HSE06 on r2SCAN geometries gives an O atom (bonded to 1 Ga and 2 Zn at 1.82 to 1.92 Å) in reduced-density amorphous InGaZnO4 (ρ = 5.53 g cm⁻³) (melt-quench model no. 6, without defects) (remark: such values missed their lab check; a learned potential made the glass) a C_Q(¹⁷O) of -4.66 MHz.